First-principles data

formula	symmetry	method	remark	E_f [eV/atom]
Ga2Al4N3As3	Pmm2	DFT-HSE06	-	-0.58
Ge3P4	P-43m	MS2	doubtful: it includes the strain energy of another functional's geometry	0.03
Ag2HgGeSe4	I-4	MS1	-	-0.19
tetragonal CsNa2Au3	P4/mmm	rSCAN	doubtful: it includes the strain energy of another functional's geometry	-0.25
RuNi2Al2Ge	I4/mmm	DFT-PBEsol	-	-0.52
rhombohedral Pb3Hg2Se5	R3m	DFT-PBEsol	-	-0.24
trigonal Hf4S5Te3	P3m1	rVV10	-	-1.31
monoclinic WTlOI2Br2	C2/m	DFT (LDA)	-	-1.34